We ran r2SCAN+U on orthorhombic YNiSO7H3 (Pnma, orthorhombic) and found that its Y 4d orbital occupancy per atom is 1.1, its barycentre of the filled part of the Y 4d band referenced to the valence band edge Ev is -3.95 eV, its Ni 3d orbital occupancy per atom is 8.2, its barycentre of the filled part of the Ni 3d band referenced to the valence band edge Ev is -2.22 eV, its H 1s orbital occupancy per atom is 0.3 and its barycentre of the filled part of the H 1s band referenced to the valence band edge Ev is -6.11 eV.

When FeMoN2 (P63/mmc) is calculated with r2SCAN, the Fe 3d orbital occupancy per atom is 6.3, the centroid of the occupied Fe 3d PDOS (EF = 0) is -3.49 eV, the Mo 4d orbital occupancy per atom is 4.3, the centroid of the occupied Mo 4d PDOS (EF = 0) is -4.38 eV, the N 2p orbital occupancy per atom is 4.2 and the centroid of the occupied N 2p PDOS (EF = 0) is -5.18 eV.

When tetragonal Al3Fe4Mo (P4/mmm, tetragonal) is calculated with r2SCAN, the Mo 4d orbital occupancy per atom is 5.4, the centroid of the occupied Mo 4d PDOS (EF = 0) is -2.94 eV, the Fe 3d orbital occupancy per atom is 6.8, the centroid of the occupied Fe 3d PDOS (EF = 0) is -2.57 eV, the Al 3p orbital occupancy per atom is 2.5 and the centroid of the occupied Al 3p PDOS (EF = 0) is -3.98 eV.

We ran r2SCAN+rVV10 on triclinic C8H14F2O5 (P-1, triclinic) and found that its C 2p orbital occupancy per atom is 2.6, its barycentre of the filled part of the C 2p band referenced to the valence band edge Ev is -5.15 eV, its H 1s orbital occupancy per atom is 0.7, its barycentre of the filled part of the H 1s band referenced to the valence band edge Ev is -5.01 eV, its O 2p orbital occupancy per atom is 4.7 and its barycentre of the filled part of the O 2p band referenced to the valence band edge Ev is -3.48 eV.

We ran r2SCAN on monoclinic Hf2Li6O7 (C2/c, monoclinic) and found that its Hf 5d orbital occupancy per atom is 1.8, its barycentre of the filled part of the Hf 5d band referenced to the valence band edge Ev is -2.95 eV, its O 2p orbital occupancy per atom is 5.2 and its barycentre of the filled part of the O 2p band referenced to the valence band edge Ev is -1.78 eV.

We ran r2SCAN on tetragonal Ga2ZnAuRh4 (P4/mmm, tetragonal) and found that its Rh 4d orbital occupancy per atom is 8.5, its centroid of the occupied Rh 4d PDOS (EF = 0) is -2.26 eV, its Au 5d orbital occupancy per atom is 9.6, its centroid of the occupied Au 5d PDOS (EF = 0) is -4.60 eV, its Zn 3d orbital occupancy per atom is 10 and its centroid of the occupied Zn 3d PDOS (EF = 0) is -7.06 eV.

We ran r2SCAN+rVV10 on Ho6MnTe2 (P-62m) and found that its Ho 5d orbital occupancy per atom is 2.2, its centroid of the occupied Ho 5d PDOS (EF = 0) is -1.73 eV, its Mn 3d orbital occupancy per atom is 5.6, its centroid of the occupied Mn 3d PDOS (EF = 0) is -2.72 eV, its Te 5s orbital occupancy per atom is 1.6 and its centroid of the occupied Te 5s PDOS (EF = 0) is -12.73 eV.

When monoclinic In5AuTe8 (C2, monoclinic) is calculated with r2SCAN+rVV10, the Au 5d orbital occupancy per atom is 9.8, the barycentre of the filled part of the Au 5d band referenced to the valence band edge Ev is -3.59 eV, the In 5s orbital occupancy per atom is 1.1, the barycentre of the filled part of the In 5s band referenced to the valence band edge Ev is -6.36 eV, the In 5p orbital occupancy per atom is 1.7 and the Te 5s orbital occupancy per atom is 1.7.